La2AlSi2 [Immm]
functional: PBEsol
ΔH_f: -0.7 eV atom⁻¹

FePt2Ni [P4/mmm]
functional: PET-OMat-S (machine-learned potential)
volume per atom: 14 Å^3/atom

ScBiSb2S3Te3 [Pm]
functional: rev-vdW-DF2
ΔH_f: -0.6 eV atom⁻¹

Ga6Te2Se3S [P3m1]
functional: SevenNet-0+D3(BJ) (machine-learned potential)
ΔH_f: -0.5 eV atom⁻¹

V3WCN2 [Imm2]
functional: PET-OMAD-S (machine-learned potential)
frequency of the lowest Γ-point optical mode (negative values denote imaginary frequencies): 78.22 cm⁻¹

BaCaTiSe4 [P21/m]
functional: r2SCAN
ΔH_f: -1.9 eV atom⁻¹

PuRuB4 [Cmmm], +2% strain applied along the [010] axis
functional: HSE06
remark: not the ground state
computed E_g: 0.0 eV

HfMoZr4N6 [Pm], -1.2% uniaxial strain along [001]
functional: r2SCAN
d_max from Zr to its first coordination shell: 2.366 Å
⟨ε_⊥⟩: 0.352 %

AgPdAu2In [P3m1], in the CoPdAu2In lattice
functional: r2SCAN
computed E_g: 0.0 eV

AlSeF [P-1]
functional: rev-vdW-DF2
bulk modulus K: 26 GPa

Ti9O17 [P-1], +2% biaxial strain in the (010) plane, other dimensions held
functional: r2SCAN
near-Fermi-level density of states (DOS, window half-width ≈ 0.4 eV): 0.557 states/eV per atom
average in-plane stress (tensile positive): 8.632 GPa

Ni7Al [I4/mmm]
functional: SevenNet-l3i5 (machine-learned potential)
volume per atom: 11 Å^3/atom

orthorhombic cesium lead bromide, +1% strain applied along the [001] axis
functional: r2SCAN
lattice parameter a: 9.811 Å
unit-cell edge length b: 4.603 Å
unit-cell edge length c: 17.11 Å
mass per unit volume: 4.984 g/cm³
mean nearest-neighbour distance: 3.118 Å
minimum distance from Pb to its nearest neighbors: 2.870 Å
experiment: CsPbBr3 (perovskite, Pnma): a = 5.874 Å (on the paper's own axes); unstrained CsPbBr3 (orthorhombic, Pnma): density 4.87 g/cm³ (300 K)

AgCrF5 [Immm], antiferromagnetic order between adjacent (110) planes
functional: PBEsol
maximum spin magnetic moment on a single atom: 2.024 μB
total energy with respect to the ferromagnetically initialized calculation: -12.27 meV per Cr atom

Os2B3 [P63/mmc]
functional: MACE-MPA-0 (machine-learned potential)
volume per atom: 9 Å^3/atom

PdCu2In2 [R-3m]
functional: GAM
ΔH_f: -0.2 eV atom⁻¹